Formula	Symmetry	Case	Method	Remark	Result
Sc<sub>3</sub>Ru<sub>2</sub>Cu(110) surface	P4/mmm	9.1 Å film	vdW-DF-C09	doubtful	DOS within ~0.2 eV of E<sub>F</sub> 0.692 states/eV per atom
B2 GdCu(110) surface	-	12.2 Å film	HSEsol	-	DOS within ~0.2 eV of E<sub>F</sub> 0.698 states/eV per atom; spin polarization P close to the Fermi level 15.26 %; max. atomic spin moment m<sub>s</sub> 7.324 μ_B